First-principles data

Mg3OZn [Pm-3m] was studied in DFT-r2SCAN (remark: without LO-TO splitting), where its top zone-centre optical mode equals 401 cm-1.
Within GAM, AgAlHfPd [F-43m] (pressurized to 5 GPa) (remark: without LO-TO splitting) is found to have a top zone-centre optical mode of 259 cm-1.